Calculated properties

1. methylated amorphous SiO2 with 2.8 Si-CH3/nm² and 1.4 OH/nm² (model of SiOCH), tetrakis(ethylmethylamido)hafnium adsorbed, cell footprint 1.45 nm²: transition-state theory on optB88-vdW//r²SCAN+rVV10 (remark: not checked against measurements; one patch of a glass that a learned potential made; the slab may have a lower form) Arrhenius E_des for intact molecular desorption at 250 °C 1.30 eV, log10(k_des/s⁻¹) for molecular desorption at 150 °C 4.8, log10(k_des/s⁻¹) for molecular desorption at 250 °C 7.8, log10(k_des/s⁻¹) for molecular desorption at 350 °C 9.8, log10(k_des/s⁻¹) for molecular desorption at 450 °C 11.3